Simulation summary

According to r²SCAN, an O_i center in tetragonal Al8Ge (I4/mmm) has a volume change on inserting one O atom of 10.4 Å³ and an O-induced change in net cell magnetic moment (one atom added) of 0.00 μB.